First-principles data

r²SCAN+rVV10 gives XeF2 adsorbed on Si(100)-(2×1), with one Cl on each dimer atom (coverage 0.85 per nm², intact) (remark: at best metastable, as a reacted form is lower in r2SCAN+rVV10) a deformation energy of the surface of 0.18 eV, a deformation energy of the adsorbate of 0.02 eV, an interaction energy of the deformed adsorbate and surface of -0.49 eV, a nonlocal dispersion term of the adsorption energy of -0.24 eV, a zero-point energy change on adsorption of 0.02 eV and a highest harmonic wavenumber of the adsorbate of 544 cm-1.